First-principles data

Crystal	Space group	Theory	Remark	Result
ZrRh₈	I4/mmm, no. 139	r²SCAN	-	ρ 11.65 g/cm3; unit-cell parameter c 3.855 Å
In3AlP4	R-3m	MS-B86bl	doubtful	density of states within about 0.2 eV of the Fermi energy 0.453 states/eV per atom